HfTe2 (P63mc), -1.6% biaxial strain in the (0001) plane / r2SCAN+D3(BJ) / a 3.906 Å / lattice constant c 13.84 Å / ρ$_{calc}$ 7.878 g/cm³ / mean nearest-neighbour distance 2.866 Å / shortest bond length from Hf to its first coordination sphere 2.864 Å / longest Hf bond length in the first coordination shell 2.869 Å
Zr2CoNi (Amm2), -1% uniaxial strain along [001] / DFT-r2SCAN / a 4.065 Å / lattice constant b 3.254 Å / lattice constant c 9.814 Å / ρ$_{calc}$ 7.676 g/cm³ / mean nearest-neighbour distance 2.642 Å / shortest bond length from Zr to its first coordination sphere 2.653 Å
MoIrCo (P21/m) / DFT-PBEsol / a 4.592 Å / lattice constant b 4.214 Å / lattice constant c 4.651 Å / ρ$_{calc}$ 14.69 g/cm³ / mean nearest-neighbour distance 2.556 Å / lattice angle β of the conventional cell 119.3 °
strontium cobalt tungstate (Fm$\bar{3}$m, #225) / DFT-r2SCAN / a 7.907 Å / ρ$_{calc}$ 6.906 g/cm³ / mean nearest-neighbour distance 2.109 Å
FeNi5 (P4/mmm), +1% biaxial strain in the (001) plane / DFT-PBEsol / a 2.482 Å / lattice constant c 10.33 Å / ρ$_{calc}$ 9.114 g/cm³ / mean nearest-neighbour distance 2.454 Å / shortest bond length from Ni to its first coordination sphere 2.439 Å / longest Ni bond length in the first coordination shell 2.482 Å
Zn$_{3}$Cd$_{2}$MgTe$_{6}$ (Cm, #8), under biaxial strain of -2.25% in the (010) plane / DFT-r2SCAN / a 14.57 Å / lattice constant b 4.550 Å / lattice constant c 12.35 Å / ρ$_{calc}$ 5.445 g/cm³ / mean nearest-neighbour distance 2.663 Å / shortest bond length from Mg to its first coordination sphere 2.718 Å
Mn3N2 (I4/mmm), +3% uniaxial strain along [001] / DFT-PBEsol (remark: not the ground state) / a 2.773 Å / lattice constant c 12.22 Å / ρ$_{calc}$ 6.817 g/cm³ / mean nearest-neighbour distance 1.931 Å / shortest bond length from Mn to its first coordination sphere 1.895 Å / longest Mn bond length in the first coordination shell 2.014 Å; vs observed: unstrained Mn3N2 (tetragonal, I4/mmm): a = 2.974, c = 12.126 Å
NiRuDy (Imma, #74) / DFT-PBEsol / a 5.010 Å / lattice constant b 5.086 Å / lattice constant c 7.443 Å / ρ$_{calc}$ 11.29 g/cm³ / mean nearest-neighbour distance 2.666 Å / shortest bond length from Ni to its first coordination sphere 2.543 Å
NaHSe (P21/m) / DFT-HSE06 / a 4.109 Å / lattice constant b 4.705 Å / lattice constant c 6.209 Å / ρ$_{calc}$ 2.895 g/cm³ / mean nearest-neighbour distance 1.888 Å / lattice angle β of the conventional cell 100.2 °
chalcopyrite cadmium silicon arsenide / DFT-r2SCAN / a 5.920 Å / lattice constant c 10.94 Å / ρ$_{calc}$ 5.029 g/cm³ / mean nearest-neighbour distance 2.437 Å; vs observed: a = 5.884, c = 10.882 Å (chalcopyrite, 298 K), density = 5.12 g/cm³ (chalcopyrite, from lattice constants)
Mo$_{3}$Ti$_{5}$C$_{2}$N$_{2}$ (C2, #5) / DFT-r2SCAN / a 5.889 Å / lattice constant b 8.690 Å / lattice constant c 5.954 Å / ρ$_{calc}$ 6.313 g/cm³ / mean nearest-neighbour distance 2.060 Å / lattice angle β of the conventional cell 90.83 °
V2WSi6 (C222) / DFT-r2SCAN / a 4.580 Å / lattice constant b 7.906 Å / lattice constant c 6.368 Å / ρ$_{calc}$ 6.542 g/cm³ / mean nearest-neighbour distance 2.475 Å / shortest bond length from W to its first coordination sphere 2.548 Å
GaPdCr$_{6}$ (Pm$\bar{3}$, #200) / DFT-r2SCAN / a 4.581 Å / ρ$_{calc}$ 8.430 g/cm³ / mean nearest-neighbour distance 2.254 Å
Co$_{3}$Mn (P6$_{3}$/mmc, #194), under biaxial strain of +2% in the (0001) plane / DFT-PBEsol / a 4.961 Å / lattice constant c 3.851 Å / ρ$_{calc}$ 9.376 g/cm³ / mean nearest-neighbour distance 2.395 Å / shortest bond length from Mn to its first coordination sphere 2.395 Å / longest Mn bond length in the first coordination shell 2.481 Å
Ti$_{3}$STe$_{5}$ (P3m1, #156), under biaxial strain of +3% in the (0001) plane / r2SCAN+D3(BJ) / a 3.810 Å / lattice constant c 19.06 Å / ρ$_{calc}$ 5.639 g/cm³ / mean nearest-neighbour distance 2.707 Å / shortest bond length from Te to its first coordination sphere 2.768 Å / longest Te bond length in the first coordination shell 2.829 Å
CH$_{7}$Ga$_{3}$O (P$\bar{1}$, #2) / rVV10 / a 6.465 Å / lattice constant b 6.817 Å / lattice constant c 8.612 Å / ρ$_{calc}$ 2.334 g/cm³ / mean nearest-neighbour distance 1.506 Å
Ni$_{4}$Pt$_{4}$RuFe (P4mm, #99) / DFT-PBEsol / a 2.676 Å / lattice constant c 17.81 Å / ρ$_{calc}$ 15.26 g/cm³ / mean nearest-neighbour distance 2.572 Å / shortest bond length from Ru to its first coordination sphere 2.676 Å / longest Ru bond length in the first coordination shell 2.689 Å
InCdRbI$_{4}$Br$_{2}$ (C2, #5), under biaxial strain of +1.5% in the (001) plane / DFT-HSE06 / a 7.433 Å / lattice constant b 13.38 Å / lattice constant c 7.945 Å / ρ$_{calc}$ 4.132 g/cm³ / mean nearest-neighbour distance 2.911 Å / shortest bond length from I to its first coordination sphere 2.921 Å
Ta3Co (Cmmm), at 8 GPa / DFT-r2SCAN / a 3.546 Å / lattice constant b 4.330 Å / lattice constant c 8.083 Å / ρ$_{calc}$ 16.11 g/cm³ / mean nearest-neighbour distance 2.575 Å / ⟨d$_{NN}$⟩ (Co site, 14-fold coordination) 2.818 Å
ordered Sn$_{0.8}$Ge$_{0.2}$Te (I4/mmm, #139) / DFT-r2SCAN / a 4.458 Å / lattice constant c 31.48 Å / ρ$_{calc}$ 6.294 g/cm³ / mean nearest-neighbour distance 3.097 Å / shortest bond length from Te to its first coordination sphere 3.025 Å / longest Te bond length in the first coordination shell 3.250 Å
Zr$_{3}$Ca$_{4}$O$_{10}$ (I4/mmm, #139), 2 GPa / DFT-HSE06 / a 4.086 Å / lattice constant c 28.21 Å / ρ$_{calc}$ 4.188 g/cm³ / mean nearest-neighbour distance 2.151 Å / shortest bond length from O to its first coordination sphere 2.033 Å / longest O bond length in the first coordination shell 2.170 Å
Ga$_{2}$CaSr$_{2}$As$_{4}$ (C2/m, #12), under biaxial strain of -3.6% in the (001) plane / DFT-r2SCAN / a 15.11 Å / lattice constant b 3.966 Å / lattice constant c 7.615 Å / ρ$_{calc}$ 5.021 g/cm³ / mean nearest-neighbour distance 2.650 Å / shortest bond length from Ca to its first coordination sphere 2.933 Å
Ti$_{10}$B$_{5}$CSi$_{4}$ (Pm, #6), +1% [100] uniaxial strain / DFT-r2SCAN / a 5.516 Å / lattice constant b 3.119 Å / lattice constant c 15.62 Å / ρ$_{calc}$ 4.089 g/cm³ / mean nearest-neighbour distance 2.278 Å / shortest bond length from C to its first coordination sphere 2.103 Å
ScY$_{3}$O$_{6}$ (R$\bar{3}$, #148) / DFT-HSE06 / a 9.421 Å / lattice constant c 10.96 Å / ρ$_{calc}$ 4.823 g/cm³ / mean nearest-neighbour distance 2.150 Å / shortest bond length from Sc to its first coordination sphere 2.103 Å / longest Sc bond length in the first coordination shell 2.141 Å